First-principles data

VCrN2 [P63/mmc] | PET-OMat-S (machine-learned potential) | bulk modulus 307 GPa
CsSnClI<sub>2</sub> [Pmmm] | PET-MAD-S 1.6 (machine-learned potential) (remark: without LO-TO splitting) | highest optical phonon frequency at Γ 114 1/cm
LaCo<sub>2</sub>NiIn<sub>6</sub> [Pmmn] | DFT-PBE | heat of formation -0.20 eV/atom
Ni4B3 [Pnma], +0.8% biaxial strain in the (010) plane | DFT-PBEsol | density of states within about 0.4 eV of the Fermi energy 0.334 states/eV per atom | E<sub>strained</sub> − E<sub>unstrained</sub> 1.015 meV/atom | avg. in-plane stress (+ = tension) 2.637 GPa